DFT results

SrTiO3 in the cubic Pm-3m structure with 12.5% of the Ti atoms replaced by Sb (2.1×10²¹ cm⁻³), periodic array of neutral dopants, at the undoped r2SCAN lattice, no spin-orbit coupling / DFT (r2SCAN) (remark: not checked against measurements; forms that distort the whole host were lower) / doping-induced shift of the lowest level of the split conduction band edge 0.190 eV / spectral weight of the lowest sublevel of the split CBM 72 % / doping-induced shift of the second-lowest level of the split conduction band edge 0.533 eV / spectral weight of the second-lowest level of the split conduction band edge 19 %